Computed values

Within GGA-PBEsol, NdSiO (C2/m) (remark: not the ground state) is found to have a mean Nd-site bond distance (CN = 4) of 2.318 angstrom.